DFT (r2SCAN) run on Rh3Y [P6_3/mmc] finished: ΔE_f = -0.60 eV/atom
r2SCAN+rVV10 run on MgSr2Sb2 [Cmc2_1] finished: ΔE_f = -1.12 eV/atom